DFT results

ThB₁₂(210) (space group Fm3̄m) was studied in r2SCAN+rVV10, where its surface energy equals 3.16 J/m².
ScInTe₂ (space group R3̄m) was studied in r2SCAN+rVV10, where its formation energy equals -0.99 eV per atom.
Pu2B3C2 (space group Cmmm) was studied in r2SCAN, where its volume equals 12.3 Å³ per atom.
Within the study of a defect (r2SCAN, against HSE06's band edges), interstitial Cu in brookite TiO2 (space group Pbca) is found to have a defect's formation energy in mid-gap, under the growth that favours it of 0.15 eV and an interstitial's formation energy in mid-gap, from its element of 0.15 eV.
Within r2SCAN, against HSE06's band edges, an O interstitial in rhombohedral BiAlO₃ (space group R3c) is found to have a defect's donor level, below the conduction-band bottom of 3.29 eV, a defect's acceptor level, above the valence-band top of 2.60 eV and a defect's deepest level, from the nearer band edge of 1.54 eV.
Within r2SCANh, CuZn₂InSe₄ (space group I4̄2m) is found to have a calculated least direct gap of 1.38 eV, a density of 5.50 g/cm³ and an energy above competing phases of 5 meV/atom.
Within r2SCAN+rVV10, MgNi₂ (space group Fd3̄m) is found to have a largest atomic moment of 0.33 μB, a magnetisation of 0.18 T, a size of the spin polarisation at Fermi level of 32 % and a lead of parallel spins over the best other order of 5 meV per magnetic atom.
Ca₃Tl₂Ge₃(100) (space group Pnma) was studied in r2SCAN, where its work function equals 3.64 eV.
Within r2SCAN, Tl₄Bi (space group R3̄m) is found to have a bulk modulus of 34 GPa.
Within PBEsol, Hf₃Ta₂Ge₃(101̄0) (space group P6₃/mcm) is found to have a surface energy of 2.26 J/m².
HgCd₄Te₅ (space group R3m) was studied in r2SCAN+rVV10, where its volume equals 34.7 Å³ per atom.
Mg₃Mn₅O₄(BO₃)₄ (space group P1) was studied in r2SCAN+U, where its shear modulus equals 66 GPa and its Young's modulus equals 169 GPa.
La₃Ir₂ (space group R3̄) was studied in r2SCAN, where its volume equals 26.6 Å³ per atom.
Within r2SCAN+rVV10, the (30-1) surface of Hg2Ge2As3P (space group C2) is found to have a surface energy of 0.67 J/m².
ZrTi₇Sn₁₆O₃₂ (space group I222) was studied in r2SCANh, where its calculated band gap with spin-orbit coupling equals 1.93 eV, its density equals 5.42 g/cm³ and its energy above competing phases equals 48 meV/atom.
K₃Ho(PO₄)₂ (space group P2₁/m) was studied in r2SCAN, where its volume equals 13.8 Å³ per atom.
CaPb₁₅Se₁₆ (space group Im3̄m) was studied in r2SCAN+rVV10, where its net magnetic moment equals 0.00 μB per atom.
Hg₇In₃₂TcSe₂₄ (space group P1) was studied in r2SCAN+rVV10, where its density equals 6.60 g/cm³, its energy above competing phases equals 114 meV/atom, its cohesive energy equals 2.91 eV/atom and its states at Fermi level equals 0.11 per eV per atom.
Ti2Ni3Zn (space group P63/mmc) was studied in r2SCAN, where its volume equals 12.8 Å³ per atom.
Sr3In2UO9 (space group P21/c) was studied in r2SCAN, where its bulk modulus equals 132 GPa.
Within r2SCAN, Hf₃Nb₂As₃ (space group P6₃/mcm) is found to have a net magnetic moment of 0.00 μB per atom.
Nd₂Pt₂O₇ (space group Fd3̄m) was studied in HSE06, where its density equals 9.39 g/cm³ and its energy above competing phases equals -86 meV/atom.
Ge on N's site in Mg8ZnN6 (space group P63/mcm) was studied in r2SCAN, against HSE06's band edges, where its defect's donor level, below the conduction-band bottom equals 1.25 eV, its defect's acceptor level, above the valence-band top equals 1.39 eV and its defect's deepest level, from the nearer band edge equals 0.93 eV.
In₄Sb₃P (space group Pmm2) was studied in HSE06, where its calculated least direct gap equals 0.25 eV and its calculated band gap with spin-orbit coupling equals 0.07 eV.
HfNi₃P₂ (space group C2/m) was studied in r2SCAN, where its volume equals 12.4 Å³ per atom.
A neutral N-site vacancy in ScNbN₂ (space group Pnma) was studied in r2SCAN, where its change of the net moment by a vacancy equals 0.00 μB.
Within r2SCAN+rVV10, Pb₃GeI₈ (space group R3̄m) is found to have a density of 5.84 g/cm³, an energy above competing phases of 10 meV/atom and a cohesive energy of 2.70 eV/atom.
ZrGeTe₄ (space group Cmc2₁) was studied in r2SCAN+rVV10, where its shear modulus equals 20 GPa and its Young's modulus equals 49 GPa.
Within r2SCAN, Ti₈C₃N₄(201̄) (space group C2/m) is found to have a surface energy of 1.70 J/m².
Ca₃In₂Cl₈ (space group C2/m) was studied in r2SCAN+rVV10, where its density equals 2.57 g/cm³, its energy above competing phases equals 49 meV/atom and its cohesive energy equals 3.93 eV/atom.
The (210) surface of WGe2 (space group Pnma) was studied in r2SCAN, where its work function equals 4.62 eV.
Within r2SCAN, Y₄RhAl (space group F4̄3m) is found to have a density of 5.22 g/cm³, an energy above competing phases of -9 meV/atom, a cohesive energy of 4.78 eV/atom and a states at Fermi level of 0.61 per eV per atom.